At the r²SCAN level, SrCu2O2 (space group I41/amd) (uniaxially strained by +2% along [001]) shows an atomic volume of 14.7 Å^3/atom.